Simulation summary

r²SCAN run on Zr2FeCo6 (space group C2/m) finished: principal component of the electric field gradient at the zirconium site = 4.89 ×10²¹ V/m², η_Q(Zr) = 0.26, magnitude of e²qQ/h at the Zr site = 20.8 MHz, Zr NQR frequency ν_NQR (highest line) = 6.16 MHz, principal component of the electric field gradient at the iron site = -3.54 ×10²¹ V/m², η_Q(Fe) = 0.89
r2SCAN+U run on ordered Hf0.5Ti0.5F3 (space group R-3m) finished: mean Bader basin volume V_Bader of Hf = 9.8 Å³, mean Bader basin volume V_Bader of Ti = 11.1 Å³, mean Bader basin volume V_Bader of F = 16.9 Å³
r2SCAN+rVV10 run on Rb2P2S6 (space group Immm) finished: band-gap shift per unit pressure = -86.3 meV/GPa, calculated volumetric deformation potential of the energy gap = 1.20 eV, calculated a_V (lowest direct gap) = 1.07 eV, B = 13.8 GPa
r²SCAN run on CeNdS3 (space group Pnma) finished: M_tot (excl. Nd 4f) = 1 μB per formula unit, magnetic polarization J without the 4f moments of neodymium = 0.097 T
r2SCAN+rVV10 shifted to the HSE06 gap run on C2H2KN9 (space group P2_1/c) finished: direct optical absorption onset E_onset at 1 μm⁻¹ = 4.90 eV, calculated onset energy in excess of the band gap E_g = 0.03 eV, direct optical absorption onset E_onset at 10 μm⁻¹ = 4.90 eV, absorption coefficient at 589 nm from direct transitions = 0.00 per μm, theoretical maximum power conversion efficiency of a 0.5 μm thick solar cell from direct absorption = 0.0 %
r²SCAN run on EuGdV2O8 (space group I-4m2) finished: effective DOS N_v (T = 300 K) = 1.6e+21 per cm³, valence-band separation E_v1 − E_v2 within the VBM spin channel = 0.00 eV, depth of the opposite-spin valence-band top below the VBM = 0.00 eV
r²SCAN run on Y2TiPt3Ge4 (space group P-4m2) finished: ħω_p (intraband, unscreened) = 3.25 eV, minimum unscreened ħω_p over polarizations = 1.01 eV, lowest-energy plasmon = 16.47 eV, absorptance averaged over the solar spectrum in the opaque limit = 46 %, T_vis of a 10 nm film = 26 %, width of the hyperbolic region = 0.00 eV
r²SCAN run on ScPdCu4 (space group F-43m) finished: color coordinate L* = 78, color coordinate a* = 2, CIELAB b* = -4, CIE 1976 a,b chroma = 4
r²SCAN run on NdPt2Ge2 (space group I4/mmm) finished: heat of formation = -0.91 eV/atom
r2SCAN+rVV10 run on Ba2AlBiSb (space group Pmmn) finished: density of states at the Fermi level = 0.30 per eV per atom
HSE06 run on AcFeTcO6 (space group P312) finished: calculated energy band gap = 1.40 eV
r²SCAN run on lithium magnesium alanate (space group P2_1/c) finished: electron effective mass m* parallel to the reciprocal axis a* = 1.1 m_e, electron effective mass m_e* along the c direction = 1.7 m_e, electron effective mass along b = 2.2 m_e
r²SCAN run on Ba2AlIrO6 (space group Fm-3m) finished: atomic volume = 12.3 Å³/atom
r²SCAN run on Sr2Pt3AgSi4 (space group P-4m2) finished: N(E_F) with SOC = 0.39 per eV per atom
r2SCAN+rVV10 run on ZnTe (space group F-43m) finished: mean Bader basin volume V_Bader of Zn = 16.9 Å³, mean Bader basin volume V_Bader of Te = 39.4 Å³
r²SCAN run on Ca4Pt2Au (space group R-3m) finished: density of states at the Fermi level = 0.39 per eV per atom
r²SCAN run on La5Sn2Bi (space group I4/mcm) finished: N(E_F) with SOC = 0.65 per eV per atom
HSE06 run on Li2FeCr(PO4)2 (space group P2_1/m) finished: calculated energy band gap = 3.55 eV
r²SCAN run on ZnGaAl6 (space group P4/mmm) finished: reflectance at 450 nm = 90 %, reflectance at 550 nm = 89 %, reflectance at 633 nm = 86 %, reflectance at 650 nm = 85 %
r²SCAN run on TaW2 (space group Cmcm) finished: interband ε_2 averaged over 800–2500 nm = 36
r²SCAN run on Yb5Si3O12S (space group P63/m) finished: partial DOS of Yb 5d states at E_F per eV and Yb atom = 0.018, partial DOS of Yb 4f states at E_F per eV and Yb atom = 3.58, partial DOS of Si 3p states at E_F per eV and Si atom = 0.005, partial DOS of O 2p states at E_F per eV and O atom = 0.038, partial DOS of S 3p states at E_F per eV and S atom = 0.49
r²SCAN run on CaIrSn2 (space group Cmcm) finished: principal component of the electric field gradient at the calcium site = -3.42 ×10²¹ V/m², η_Q(Ca) = 0.88, magnitude of e²qQ/h at the Ca site = 3.37 MHz, Ca NQR frequency ν_NQR (highest line) = 0.663 MHz, principal component of the electric field gradient at the tin site = 15.3 ×10²¹ V/m², η_Q(Sn) = 0.26
r²SCAN run on Sc3Mg3CuGe2 (space group P-62m) finished: principal component of the electric field gradient at the scandium site = -1.08 ×10²¹ V/m², η_Q(Sc) = 0.59, magnitude of e²qQ/h at the Sc site = 5.75 MHz, Sc NQR frequency ν_NQR (highest line) = 1.19 MHz, principal component of the electric field gradient at the magnesium site = 0.71 ×10²¹ V/m², η_Q(Mg) = 0.37
r2SCAN with spin–orbit coupling run on Ta4S9Br8 (space group I4mm) finished: energy separation of the spin-split valence bands = 0.00 meV, conduction-band spin splitting = 6 meV, spin-splitting coefficient α_CB = 0.07 eV Å